At the HSE06 (partly with r2SCAN force constants) + T-matrix and Boltzmann transport level, the Li_C defect in 4H-SiC (4H polytype, C k site, charge state +3, off-site Li resembling an interstitial-vacancy pair, free-carrier scattering neglected, directionally averaged) (remark: the same calculation in r2SCAN missed its lab check on dopants that give free carriers; the defect's scattering is probably a little low; from a small supercell, whose images affect the defect strongly) shows a threshold defect concentration (lowering the lattice thermal conductivity at 300 K by 10%) of 2.3e+18 cm⁻³ and a threshold defect concentration (lowering the lattice thermal conductivity at 300 K by 50%) of 4.3e+19 cm⁻³.